First-principles data

formula & space group & method & energy offset between the first and second valence bands [eV] \\
\hline
GeTa(PO4)3 & R3c & DFT-r2SCAN & 0.07 \\